Computed values

rhombohedral Cd2Zn3S5 [R3m], under biaxial strain of -3% in the (11-20) plane / DFT (PBEsol) / me*: 0.15 mₑ
monoclinic Pb3ZrTi2O9 [Pm] / DFT (PBE) (remark: doubtful) / me*: 0.96 mₑ
HfGeSiN4 [Pm] / DFT-LDA / me*: 0.38 mₑ
MgZnO2 [P3m1], +3% biaxial strain in the (0001) plane, other dimensions held / DFT (PBE) / me*: 0.26 mₑ
monoclinic KLaAl2As2 [Pm] / DFT (PBE) (remark: doubtful: the gap is so narrow that the bands may be inverted) / me*: 0.24 mₑ
rhombohedral Li2TaSbO6 [R3] / SCAN / me*: 0.66 mₑ
monoclinic Sn2Sb2O7 [P2_1/c] / DFT (PBEsol) / me*: 1.44 mₑ
rhombohedral SnGe4SeTe4 [R3m], under biaxial strain of -2.4% in the (0001) plane / rVV10 (remark: doubtful) / me*: 0.22 mₑ
trigonal Mo2Se3Te [P3m1], under biaxial strain of +1.6% in the (0001) plane / DFT (PBEsol) / me*: 0.70 mₑ
rhombohedral Al2AsSb [R3m] / DFT (PBE) / me*: 0.10 mₑ
tetragonal yttrium niobate [P-4m2], pressurized to 12 GPa / r2SCAN meta-GGA (remark: doubtful) / me*: 0.66 mₑ
orthorhombic CaCdAsBr [Pmm2], pressurized to 1 GPa / DFT-LDA / me*: 0.24 mₑ